Computed values

r2SCAN+rVV10 gives N2O adsorbed on amorphous SiO2 with 4.1 OH per nm² (coverage 0.69 per nm², intact) (remark: one small patch, and a learned potential made the glass; the surface is metastable, as it has a lower form) a d_min(H···N) for O-H···N hydrogen bonds donated by the surface of 1.98 Å, a maximum change in N–O bond length upon adsorption of -0.007 Å and a largest change in d(N–N) from the free to the adsorbed molecule of -0.001 Å.